Crystal & Symmetry & Case & Theory & Remark & Result \\
\hline
CsRbPb2Br6 & P4/mmm & - & PBE+D3(BJ) & doubtful: it includes the strain energy of another functional's geometry & ΔH_f -1.45 eV atom⁻¹ \\
Sc6BiSb & P-6m2 & - & DFT (LDA) & - & near-Fermi-level density of states (DOS, window half-width ≈ 0.2 eV) 1.436 states/eV per atom \\
TaAlF5 & Immm & +3% equibiaxial strain in (001) & PBE+D3(BJ) & doubtful & E_strained − E_unstrained 9.882 meV/atom \\
HfWTi3C5 & R3m & -1% biaxial strain in the (0001) plane & DFT-PBE & - & ε_zz (z normal to the (0001) plane) 0.599 % \\
GeSi3O8 & C2 & -1.6% uniaxial strain along [010] & DFT-r2SCAN & - & cell volume per atom 14.2 Å³ per atom \\
MnP-type tungsten phosphide & Pnma & under uniaxial strain of +0.5% in the [100] direction & DFT-r2SCAN & - & near-Fermi-level density of states (DOS, window half-width ≈ 0.2 eV) 0.377 states/eV per atom \\
ordered In0.5Al0.5N & P3m1 & - & DFT-PBE & - & m_e* 0.13 m_e \\
Zn4GeSiO8 & I-4 & - & DFT-PBEsol & - & C33 165.2 GPa; C44 60.85 GPa; Poisson's ratio (Hill) 0.360; v_L (polycrystal) 6.085 km s⁻¹; transverse acoustic velocity v_T in polycrystalline form 2.844 km s⁻¹; θ_D from the mean sound velocity 419.6 K \\